Computed values

formula; space group; system; method; result
rhombohedral SrCaY4S8; R3m, no. 160; neutral Sr on the Y site (Sr_Y) (6-fold site), relative to the pure elements, supercell of 28 atoms; MACE-MPA-0 (machine-learned potential); formation enthalpy 1.29 eV
Ba2CdSb2; Cmc21; -; r²SCAN; "lattice parameter along the a axis 4.919 Å; b-axis lattice constant 18.44 Å; unit-cell edge length c 8.495 Å"